Calculated properties

r2SCAN gives a cubic ytterbium trialuminide(311) slab (Pm-3m) (7.6 Å film) a work function of 3.48 eV. PBEsol gives an orthorhombic AgYSrSTe2(010) slab (Cmcm) (14.3 Å film) an electron affinity of 2.45 eV. HSE06 gives rhombohedral HfZnO3 (R3c) a lattice constant a of 5.277 Å, a lattice constant c of 14.30 Å, a density of 8.433 g/cm³, a mean distance to the nearest neighbour of 2.012 Å and a mean distance from Hf to its 6 nearest neighbours of 2.080 Å. HISS predicts that Ni substituting for In (site 1 of 3) in In7Te10 (R32) (1 in 14) (remark: doubtful: the run may have ended in a false, metastable or unconverged electronic or spin state) has a calculated widest gap near the Fermi level of 0.565 eV, a net spin moment of the cell of 3 μB and a largest spin moment on one atom of 1.486 μB. HSE06 predicts that tetragonal NiCoMo2Ti4 (I4/mmm) has a calculated band gap of 0.00 eV. r²SCAN+D3(BJ) gives a neutral carbon interstitial defect in tetragonal titanium(II) telluride (P4/nmm) (32-atom cell) a density of states within about 0.4 eV of the Fermi level of 0.698 states/eV per atom. r2SCAN predicts that a neutral missing calcium atom in triclinic CaAsP2 (P-1) (32-atom cell) has a calculated gap between filled and empty levels of 0.000 eV. TM predicts that a trigonal Al3GaP3As(11-20) slab (P3m1) (3.9 Å film) (remark: doubtful: it includes the strain energy of another functional's geometry) has a surface energy of 0.76 J/m². PBEsol gives tetragonal BiZrSc (I4/mmm) a density of states within about 0.4 eV of the Fermi level of 0.921 states/eV per atom. HSE06+D3 gives a sheet of KC2N5H4O6 (P1) (2 layers) a calculated smallest direct gap of 3.115 eV. r²SCAN+D3(BJ)-ATM gives a triclinic CuCd2P2O8(001) slab (P-1) (13.0 Å film) an electron affinity of 4.85 eV. LDA gives a neutral missing carbon atom (site 4 of 4) in triclinic Sn2Si5C4Ge3 (P1) (28-atom cell) a density of states within about 0.4 eV of the Fermi level of 0.216 states/eV per atom.